Na2Pd(SeO3)2 (C2/m, #12); r²SCAN; ⟨q_Bader⟩(Na): 0.89 e; ⟨q_Bader⟩(Pd): 0.95 e; ⟨q_Bader⟩(Se): 2.01 e; ⟨q_Bader⟩(O): -1.13 e
Ti2Pt2In (P4/mbm, #127); r²SCAN; ⟨q_Bader⟩(Ti): 1.56 e; ⟨q_Bader⟩(Pt): -1.62 e; ⟨q_Bader⟩(In): 0.12 e